Simulation summary

- AlMo2N4W [P3m1]: MACE-MPA-0 (machine-learned potential) elastic constant C44 34.94 GPa, Poisson's ratio (Hill average) 0.386, longitudinal speed of sound in a polycrystal 5.895 km/s, transverse speed of sound in a polycrystal 2.542 km/s, elastic Debye temperature 378.7 K
- Mg4Sc5Ni [P4/mmm]: SevenNet-0 (machine-learned potential) (remark: doubtful: it relaxed to a cell whose proportions differ from the given one's by over 8%) elastic constant C44 22.31 GPa, Poisson's ratio (Hill average) 0.404, longitudinal speed of sound in a polycrystal 4.902 km/s, transverse speed of sound in a polycrystal 1.967 km/s, elastic Debye temperature 237.3 K